Task: estimate the r2SCAN+rVV10 result for a surface W atom (bonded to 10 W, and to N of the adsorbate; 0.1 Å above the adsorbate-free surface's top heavy atom; one of 4 alike) beside the adsorbed product of the step Ta(NMe2)5 → Ta(NMe2)4* + NMe2* on bare (110)-oriented tungsten surface (coverage 0.88 per nm²) (remark: the product may have lower forms).
Answer: smallest bond length d(W–W) 2.73 Å, longest W-W bond distance 3.24 Å and W–N(ads) bond length 2.31 Å